First-principles data

Crystal, Space group, Case, Method, Remark, Result
beta-Ga2O3, C2/m, "K on Ga's site, on the Ga site with 6 O neighbours at a mean 2.00 Å, net spin 1 μB at charge +1 and 0 μB at charge 0", HISS, the same atoms are lower as another defect, "generalized coordinate change ΔQ, charge states +1/0 2.64 amu^½ Å; ΔR_max between charge states +1 and 0 0.20 Å"
reaction AlH2(Me-amd)* → AlH(Me-amd)* + H* on Al-terminated NiAl(100), -, "Me-amd: N,N'-dimethylacetamidinate", r2SCAN+rVV10//rev-vdW-DF2, the same calculation in rev-vdW-DF2 missed its lab check, "forward barrier Ea,fwd, referenced to the adsorbed reactant 0.68 eV; apparent activation energy relative to the gas-phase reactant -3.34 eV"
OsAl, Pm-3m, Ta on Os's site, RPBE on r2SCAN geometries, not checked against measurements, solution energy of Ta relative to bulk Ta and bulk Os 0.36 eV
"amorphous mixed oxide of indium, gallium and zinc in the atomic proportions 3:2:1", -, "Ga atom (bonded to 4 O; 3.04 Å from the defect) at an O vacancy (charge +2; the missing O was bonded to 1 In, 2 Ga and 1 Zn; nearest metals In at 2.3 Å, Ga at 2.3 Å, Ga at 2.4 Å, Zn at 2.9 Å and Ga at 3.0 Å)", r2SCAN, such values missed their lab check; a learned potential made the glass, C_Q (e²qQ/h) of ⁷¹Ga 8.9 MHz; ηQ 0.50
ferroelectric LiTaO₃, -, substitutional Nb impurity at the Li site, HSE06, -, "nearest-neighbour distance dNN of Nb (neighbour: O), charge +4 1.91 Å; magnitude of the Nb displacement from its lattice site for defect charge +4 0.07 Å; nearest-neighbour distance dNN of Nb (neighbour: O), charge +3 1.92 Å; magnitude of the Nb displacement from its lattice site for defect charge +3 0.13 Å; nearest-neighbour distance dNN of Nb (neighbour: O), charge +2 1.95 Å; magnitude of the Nb displacement from its lattice site for defect charge +2 0.33 Å"
gas-phase ion-pair formation e⁻ + CoCp(PMe3) → CoCp⁻ + PMe3⁺ + e⁻, -, -, r2SCAN-D4//ωB97X-D3(BJ), not checked against measurements; a structure keeps a stray imaginary mode, thermochemical reaction threshold ΔE(0 K) 8.82 eV
amorphous In-Ga-Zn oxide (In:Ga:Zn = 4:1:1), -, "Zn atom (bonded to 4 O at 1.97 to 2.06 Å), defect-free, quenched sample 6", HSE06 on r2SCAN geometries, such values missed their lab check; a learned potential made the glass, ⁶⁷Zn quadrupolar coupling constant C_Q 16.8 MHz
aqueous cleavage of the Ge-H bond of Ge(GeH3)3-H (a cluster model of germanium) by HF with H3O⁺, -, "3 further explicit waters, etchant at 1 mol/L, its parts already together, direct path with no adduct", ωB97M-V/SMD//B3LYP-D4, this method missed its lab check; the change with temperature is unreliable; ωB97M-V's barriers for Ge and SiGe are far above those from measured etch rates, Δ‡G at 80 °C (greatest increase from the reactants or any preceding local minimum) 139.4 kJ/mol; decadic logarithm of the Eyring–Polanyi rate per bond in s⁻¹ at 80 °C with the pre-formed etchant complex at 1 mol dm⁻³ -7.7
AlSb (space group F-43m) doped with 5.4×10²⁰ cm⁻³ Sn occupying 3.12% of the Al sublattice, -, "periodic array of neutral dopants, at the undoped r2SCAN+rVV10 lattice, no spin-orbit coupling", HSE06 on r2SCAN geometries, not checked against measurements; a negative gap means that bands overlap, calculated minimum filled-to-empty band gap E_gap of the doped material across the Brillouin-zone sampling points -0.081 eV
wurtzite GaN, P63mc, "Mn on Ga's site next to Sc on Ga's site, charge +2, spin 1, about Cs symmetry, nucleus: Ga with 4 N at 1.92 to 2.04 Å, 3.18 Å from the atom with the most spin, mean of 2 alike", HSE06, the isotropic part lacks core polarization, isotropic hyperfine parameter a(⁶⁹Ga) 25.0 MHz; axial hyperfine coupling constant b of ⁶⁹Ga (with A∥ = a + 2b) 1.98 MHz
solid B3N9Cl6 (SMILES N#[N+]N1[B-](Cl)(Cl)N([N+]#N)[B-](Cl)(Cl)N([N+]#N)[B-]1(Cl)Cl), -, "molecular crystal, space group P21/c, 4 formula units per primitive cell", r2SCAN-D4//rev-vdW-DF2, the same calculation in rev-vdW-DF2 missed its lab check on differences between like compounds, "static energy of sublimation ΔE_sub, phonons and molecular vibrations excluded 90.4 kJ/mol; ΔH_sub(298 K) 85.5 kJ/mol; D4 vdW part of the vibrationless sublimation energy 58.7 kJ/mol"
second transition state in the aqueous cleavage of the B-O bond of [B(OH)3-OSiH3]⁻ (a cluster model of borosilicate glass) by HF, -, "3 further explicit waters, etchant at 1 mol/L, dissociative path; at this point: B-F forms", ωB97M-V/SMD//B3LYP-D4, -, q_IAO(central B) 0.92 e; IAO charge q(O) of the leaving atom -0.92 e; bond order (Wiberg) of the nascent B–F bond 0.30
SiH(SiH₃)F–H species in the aqueous phase, -, before any attack on the bond shown by the dash, B3LYP-D4/C-PCM, -, length of the Si–H bond to the leaving group 1.483 Å
dissociation of adsorbed CFO into adsorbed CF and O on O-precovered Ru(0001) (9.8 O atoms per nm²), -, 1.02 nm² cell, r2SCAN+rVV10//rev-vdW-DF2, "the same calculation in rev-vdW-DF2 missed its lab check on clean surfaces' barriers; the barrier may be too high, as the path starts above the reactants' lowest state; the layer rearranges into a higher form than its reference, and a lower one may exist", "forward barrier Ea,fwd, referenced to the adsorbed reactant 1.73 eV; activation energy of the reverse reaction from the separately adsorbed products 1.64 eV; ETS(covered) − ETS(clean), both relative to the gas phase 1.05 eV"
interstitial F near the a-Al₂O₃/a-InGaZnO₄ interface, -, "0.2 Å into the amorphous Al2O3 from interface 1, bonded to 2 Al at charge +1, bonded to 3 Al at charge -1", HSE06, one site in one model; a metastable level; the glass itself may hold the carrier; includes a wider rearrangement of the stack; this method missed its lab check, defect level (0/-1) above EV of a-InGaZnO₄ 0.79 eV; conduction band minimum of amorphous InGaZnO₄ minus the (0/-1) charge transition level 1.83 eV; defect level (0/-1) above EV of a-Al₂O₃ 0.41 eV; conduction band minimum of amorphous Al₂O₃ minus the (0/-1) charge transition level 5.03 eV
clean In₀.₅Ga₀.₅As(110), -, "S atom (bonded to 2 H, and to Ga of the surface) of intact adsorbed H2S, coverage 0.69 per nm²", HSE06 ΔSCF on r2SCAN+rVV10 geometries, "its lab check passed, but had no case like this; the alloy is an ordered stand-in", binding energy Eb of the sulfur 2p3/2 level with respect to the vacuum level of the surface without adsorbates (calibrated to one measured line) 168.45 eV
Mg₃CdTe₄, #215, "substitutional Nb impurity at the Mg site, an ordered alloy, with the pure elements as reservoirs", r2SCAN+rVV10 with HSE06 band edges, not checked against measurements, formation energy (EF = Eg/2) 2.90 eV; most stable charge state with the Fermi level at midgap 1 e
the aqueous cleavage of the V-O bond of VO(OH)2-OVO(OH)2 (a cluster model of V2O5) by H2O2 (keeping its O-O bond), -, "3 further explicit waters, etchant at 1 mol/L, a path on which the metal first binds the new group", r2SCAN-D4/SMD//B3LYP-D4, "this method missed its lab check; the metal has fewer neighbors than in many solids, so may react far more easily than its film; the metal may hold too few waters; ωB97M-V's barriers on metals are below measured ones; forms with a further bridge, which can be much lower, were left out", Δ‡G at 25 °C (greatest increase from the reactants or any preceding local minimum) 47.1 kJ/mol; log10 of the reaction rate per bond in 1/s from the Eyring equation at 25 °C with 1 M etchant 4.5
gaseous Hf(NH2)2, -, name: diamidohafnium, binary-encounter-Bethe (BEB) theory on G0W0 levels//ωB97X-D3(BJ), not checked against measurements; the spin-orbit correction may lower a closed shell slightly too much, Maxwellian EII rate coefficient at kT_e = 2 eV 2.3e-15 m³/s; Maxwellian EII rate coefficient at kT_e = 3 eV 9.7e-15 m³/s; Maxwellian EII rate coefficient at kT_e = 5 eV 3.6e-14 m³/s; Maxwellian EII rate coefficient at kT_e = 10 eV 1.2e-13 m³/s
tetragonal PbZr₀.₅Ti₀.₅O₃(001) thin film (space group P4mm) with copper (001) top and bottom electrodes shorted together, -, "16 cation planes thick, ending in (Zr,Ti)O2 below and PbO above, ordered alloy, fcc Cu strained to fit the film, single domain, polarized toward the top interface, planes counted from the interface that the polarization points away from", r2SCAN+rVV10, not checked against measurements, DOS(EF) of cation plane 13 0.00077 per eV per cation; DOS(EF) of cation plane 14 0.0065 per eV per cation; DOS(EF) of cation plane 15 0.022 per eV per cation; DOS(EF) of cation plane 16 0.22 per eV per cation
NbB₂, #191, "interstitial F, most stable site, F next to 1 B", r2SCAN, "the real crystal is probably full of vacancies, unlike this ideal one", "F LVM energy (lowest of 3 modes, fixed host) 58 meV; F LVM energy (middle of 3 modes, fixed host) 58 meV; highest vibrational mode energy ħω of F (host atoms fixed) 58 meV"
first saddle point on the reaction path for Ga–As bond rupture by HF in water-solvated Ga(OH)₂(H₂O)-AsH₂ (cluster model for GaAs), -, "4 further explicit waters, etchant at 1 mol/L, a path on which the metal first binds the new group; at this point: Ga-F forms", ωB97M-V/SMD//B3LYP-D4, -, Ga-As WBO (bond to leaving group) 0.98; q_IAO(central Ga) 1.06 e; IAO charge q(As) of the leaving atom -0.12 e; bond order (Wiberg) of the nascent Ga–F bond 0.21
amorphous InGaZnO₄ with a surface OH density of 6.9 nm⁻², -, "band of the bend of OH bonded to Ga and In (the 4th highest in wavenumber of 4 such; one mode per cell) at the reacting site before the step O-H* + MoO2Cl2 → O-MoO2Cl* + HCl, 1.2 nm² cell", r2SCAN+rVV10, "not checked against measurements; one small patch, and a learned potential made the glass; less sure, as it couples to atoms that were held", "integrated IR absorption intensity per cell, polarised along the surface normal 19 km/mol"
hydroxylated monoclinic HfO₂ (001) facet with 7.6 μ-OH groups per nm², -, "F atom (bonded to Hf of the surface; F-surface Hf 1.99 Å) of reacted NF3 (split into NO (with O from the slab, on O) and 3 × F (on Hf)), coverage 0.95 per nm²", r2SCAN ΔSCF on r2SCAN+rVV10 geometries, not checked against measurements; other products may be lower, "F 1s binding energy shift relative to F bonded to N in gas-phase NF₃ -5.70 eV; initial-state contribution to the F 1s core-level shift relative to F bonded to N in gas-phase NF₃ -3.89 eV; F 1s core-level shift minus its initial-state part, relative to F bonded to N in gas-phase NF₃ -1.81 eV"
C-type Y₂O₃, -, "Al–Zr defect pair (Al(Y)–Zr(Y)), charge 0, spin 1/2, on the Y site with 6 O at a mean 2.28 Å and the Y site with 6 O at a mean 2.28 Å, about C1 symmetry, nucleus: Al with 4 O at 1.82 to 1.86 Å, part of the defect, 3.26 Å from the atom with the most spin", r2SCAN on HSE06 geometries, the isotropic part lacks core polarization, isotropic ²⁷Al HFCC 39.0 MHz; ²⁷Al anisotropic hyperfine constant b (A∥ = a + 2b) 0.53 MHz
"(11-20) surface of AlN, otherwise clean", -, "reaction N2H4(g) + H* → N2H3* + H2(g) (exchange with a surface group; the molecule's H atom bonds to the surface group's H atom, and the rest of the molecule stays on the surface) at a surface Al atom, 1.07 nm² cell", r2SCAN+rVV10, not checked against measurements; the barrier may be largely the molecule's release from another site, activation energy from the adsorbed state 1.40 eV; transition-state energy relative to the separated reactants -1.09 eV; barrier for the reverse step from an intermediate 0.73 eV
single interstitial Ag atom in a-La₂O₃, -, "charge 0, mean over cells", r2SCAN, "not checked against measurements; a learned potential made the glass; the glass settles at the lowest site, which raises the barrier; charge or spin leaves the guest in some cells", "effective migration barrier over 10 Å, measured from the lowest site 2.12 eV"
a-GaZnO (Ga:Zn = 2:1), -, "O atom (bonded to 2 Ga and 2 Zn at 1.86 to 2.24 Å), defect-free, quenched sample 3", r2SCAN, such values missed their lab check; a learned potential made the glass, oxygen-17 quadrupolar coupling C_Q 3.40 MHz; ηQ 0.05
interstitial O near the a-HfO₂/a-Al₂O₃ interface, -, "3.1 Å into the amorphous HfO2 from interface 1, bonded to 2 Hf + 1 O at charge +2, bonded to 3 Hf at charge -2", HISS, one site in one model; a metastable level in HSE06; includes a wider rearrangement of the stack; the defect moves or rebonds away from this site; not converged with the cell's size; the same calculation in HSE06 missed its lab check, defect level (+1/0) above EV of a-HfO₂ 1.01 eV; defect level (0/-1) above EV of a-HfO₂ 2.46 eV; defect level (-1/-2) above EV of a-HfO₂ 1.57 eV
"hydroxylated bixbyite In2O3(111), with 3.4 bridging OH per nm²", -, "In atom (in C2H6In; bonded to 2 C, and to 2 O of the surface) of the adsorbed product of the step O-H* + InMe3 → O-InMe2* + CH4, coverage 0.56 per nm²", r2SCAN ΔSCF on r2SCAN+rVV10 geometries, "its lab check passed, but had no case like this; the product may have lower forms", In 3d5/2 relative binding energy (substrate line set to zero) 0.51 eV; initial-state component of the In 3d5/2 binding energy shift with respect to the substrate line 0.24 eV; In 3d5/2 core-level shift from the substrate line (final-state part only) 0.27 eV
"amorphous mixed oxide of indium, gallium and zinc in the atomic proportions 1:1:4", -, "Zn atom (bonded to 5 O; to 4 O without the defect; 3.72 Å from the defect) at interstitial H (charge +1; as a hydroxyl; nearest metals Zn at 2.4 Å, Ga at 2.4 Å, Zn at 2.6 Å, In at 2.7 Å and Ga at 2.8 Å)", r2SCAN, such values missed their lab check; a learned potential made the glass; includes a lasting rearrangement of the glass, ⁶⁷Zn quadrupolar coupling constant C_Q 7.6 MHz; ηQ 0.52
a-InGaO (In:Ga = 2:1), -, "O atom (bonded to 2 In and 1 Ga; 3.61 Å from the defect) at an O vacancy (charge 0; the missing O was bonded to 2 In and 2 Ga; nearest metals In at 1.8 Å, Ga at 1.8 Å, In at 2.1 Å, Ga at 2.3 Å and Ga at 3.7 Å)", LAK on r2SCAN geometries, such values missed their lab check; a learned potential made the glass, oxygen-17 quadrupolar coupling C_Q 4.34 MHz